MnGaSn [I4/mmm] was studied in PET-OMat-S (machine-learned potential), where its single-crystal elastic constant C44 equals 46.78 GPa, its ν (Hill average) equals 0.205, its polycrystalline P-wave velocity equals 3.904 km s⁻¹, its speed of sound (shear waves, polycrystal) equals 2.379 km s⁻¹ and its θ<sub>D</sub>^el equals 299.4 K.